At the HSE06+rVV10 on r2SCAN+rVV10 geometries level, single Ru atom on free-standing ML 1H-MoSe2 with a pair of nearest-neighbour vacant Se columns (remark: not checked against measurements; a trap on the path costs more to leave; leaving the opening costs more) shows a ΔE‡ for passage through the sheet, relative to the landing site of 1.08 eV.
At the B2GP-PLYP-D3(BJ)//ωB97X-D3(BJ) level, the gas-phase dissociation Et2S → CH3CH2SCH2 + CH3 (parent molecule: diethyl sulfide) (remark: not checked against measurements) shows a D_0 of 3.35 eV.
According to PBE0-D3(BJ)//ωB97X-D3(BJ), gaseous NSi2H6 (name: disilylaminyl radical) (remark: this method's mean absolute error is over its lab check's limit) has an EA (adiabatic) of 2.86 eV.
According to rev-vdW-DF2, pseudomorphic copper on a bare TiN (111) surface terminated by titanium (remark: the same calculation in r2SCAN+rVV10 missed its lab check on wetting; the slab's magnetism may be an artefact) has a ΔE per atom for adding monolayer 1 from unstrained bulk metal (< 0 for wetting) of -0.28 eV, a ΔE per atom for adding monolayer 2 from unstrained bulk metal of 0.29 eV, a ΔE per atom for adding monolayer 3 from unstrained bulk metal of 0.31 eV, a surface energy change Δγ at 1 ML, with the film metal referenced to its bulk of -0.59 J/m^2 and an E_b(1 ML) = (E_slab + N E_atom − E_ML/slab)/N of 3.88 eV.
According to HSE, Hg on Hf's site in monoclinic HfO2 in P21/c (in its lowest form at each charge) (remark: not checked against measurements) has a (-/2-) CTL above the VBM of 1.42 eV, a d(E_T − E_V)/dp, -1/-2 level of 13 meV/GPa and a pressure dependence of the (-1/-2) level depth below E_C, d(E_C − E_T)/dP of -13 meV/GPa.
According to PBE0-D3(BJ), the gas-phase reaction PH2(OEt) → PH2 + OEt (remark: not checked against measurements) has a BDE_298 of 312.4 kJ mol⁻¹ and a reaction entropy change at 298 K, 1 bar of 179 J/(mol K).
At the HSE06 on r2SCAN geometries level, an O atom (bonded to 2 Ga and 1 Zn; 3.18 Å from the defect) at an O vacancy (charge 0; the missing O was bonded to 3 Ga; nearest metals Ga at 1.6 Å, Ga at 1.7 Å, Ga at 2.4 Å, Ga at 2.8 Å and Ga at 3.2 Å) in amorphous In-Ga-Zn-O (In:Ga:Zn = 1:4:1) (remark: such values missed their lab check; a learned potential made the glass) shows a C_Q(¹⁷O) of 4.99 MHz.
According to rev-vdW-DF2, the band of the antisymmetric C-H stretch of CH3 bonded to O (5 modes per cell) at the reacting site after the step N-H* + Hf(OMe)4 → N-Hf(OMe)3* + MeOH on (0001) surface of β-Si3N4 bearing 6.0 NH2 and 6.0 NH per square nanometer (1.5 nm² per periodic cell) (remark: such values missed their lab check in r2SCAN+rVV10; the product may have lower forms) has an intensity-weighted ⟨ν̃_harm⟩ of 2906 cm⁻¹.
At the scalar-relativistic MP2 level, an isolated pair of neutral Kr and Sn atoms (lowest electronic state found, head-on collision, by centre-of-mass energy) (remark: not checked against measurements) shows a r_min(E = 1000 eV) of 0.681 Å and a r_min(E = 3000 eV) of 0.4786 Å.
According to PBEsol on rescaled r2SCAN geometries, the Ag-C pair (Ag on Cu's site and interstitial C) in Cu in Fm-3m (108-site supercell, 3.06 Å apart, sharing 3 host neighbours, C beside 6 Cu) (remark: not checked against measurements) has an E_bind (> 0 attractive, < 0 repulsive) of 0.081 eV.
At the ωB97M-V//ωB97X-D3(BJ) level, the gas-phase ion-pair formation e⁻ + GaBr3(SMe2) → GaBr2(SMe2)⁺ + Br⁻ + e⁻ (remark: not checked against measurements) shows a thermodynamic energy threshold E_thr at 0 K of 6.83 eV.
According to ωB97M(2)//PBE0-D3(BJ), the gas-phase reaction Pt(iPr-amd)2 + H2O → Pt(OH)(iPr-amd) + HiPr-amd (iPr-amd: N,N'-diisopropylacetamidinato) (remark: not checked against measurements) has a reaction enthalpy ΔH_r at T = 298 K of 140.3 kJ mol⁻¹.